Calculations on GaLaSe$_2$ (space group P2$_1$, no. 4) (biaxial ε$_∥$ = +1%, (001) plane) with DFT-r2SCAN (remark: without LO-TO splitting) yield a highest Γ-point phonon frequency of 220 1/cm.
Calculations on Pd$_2$CaAsP$_3$ (space group Imm2, no. 44) (biaxial ε$_∥$ = +2.4%, (001) plane) with BEEF-vdW (remark: without LO-TO splitting) yield a highest Γ-point phonon frequency of 455 1/cm.
With EAM (force field), we obtain for Co$_9$TiTa$_2$ (space group P$\bar{3}$m1, no. 164) (biaxial ε$_∥$ = +3%, (0001) plane) a lowest optical-branch frequency at the BZ center (negative for an imaginary mode) of 90.99 1/cm.
With DFT-PBEsol, we obtain for Ti6SeO5 (space group P-62m) (-1% biaxial strain in the (10-10) plane) an average volume per atom of 11 Å³ per atom.